First-principles data

compound & space group & theory & theoretical widest gap near the Fermi level [eV] & theoretical gap between filled and empty levels [eV] \\
\hline
Rb$_2$KNbO$_4$ & I$\bar{4}$2m & DD-RSH-CAM & 7.253 & 7.253 \\